Task: estimate the r2SCAN result for the (010) surface of AgGa2Al3 (C2/m) (8.7 Å film) (remark: doubtful).
Answer: mean density of states in a window of roughly ±0.2 eV centred on EF 0.340 states/eV per atom

Q: What does LDA give for the (110) surface of Ba3Ag4Sn2 (C2/m) (8.9 Å film) (remark: doubtful: it includes the strain energy of another functional's geometry)?
A: The E_surf is 0.82 J/m2.

Q: What does PBEsol give for As2Ba2Mn2O (C2/m, #12)?
A: The maximum local spin moment is 3.173 μB.

Task: estimate the PBEsol result for a neutral magnesium antisite on the scandium site (site 2 of 2) in Ag5MgSc4 (P4/mmm, #123) (40-atom simulation cell, with respect to the elemental phases).
Answer: formation energy E_f 0.09 eV

Task: estimate the r2SCAN result for the (101) surface of HfTi2Al4 (I4/mmm) (16.6 Å film).
Answer: average distance from each atom to its closest neighbor 2.651 Å, film thickness t from the outermost nuclear positions 14.91 Å and separation of the closest pair of atoms 2.590 Å

Task: estimate the PBEsol result for SeSr6Te5 (C2/m, #12).
Answer: E_form -1.78 eV per atom

Task: estimate the r2SCAN result for the (100) surface of HfMn4As2 (P42/mnm) (10.4 Å film) (remark: doubtful).
Answer: vacuum work function 4.51 eV

Q: What does HSE06 give for AgBaCrTe3(010) surface (P2_1/m, #11) (d_slab = 8.5 Å) (remark: doubtful: the k-mesh, or the interpolation on it, may be too coarse)?
A: The vacuum work function is 4.26 eV.

Q: What does optPBE-vdW give for Co2Ge2Ru4Si (Amm2, #38)?
A: The mean density of states in a window of roughly ±0.4 eV centred on EF is 1.143 states/eV per atom, the degree of spin polarisation around EF is -30.96 % and the maximum local spin moment is 1.532 μB.

Task: estimate the HSE06 result for Ba2Bi2In2P(010) surface (C2/m, #12) (d_slab = 4.3 Å) (remark: doubtful: it includes the strain energy of another functional's geometry).
Answer: E_surf 0.48 J/m2

Task: estimate the r2SCAN+SOC result for potassium substituting for zirconium (site 1 of 4) in Te6Zr5 (P-3m1, #164) (sublattice concentration 1/15).
Answer: mean density of states in a window of roughly ±0.4 eV centred on EF 0.661 states/eV per atom

Task: estimate the HSE06 result for AsCdNa(001) surface (Pnma, #62) (d_slab = 8.0 Å).
Answer: ionization energy 3.36 eV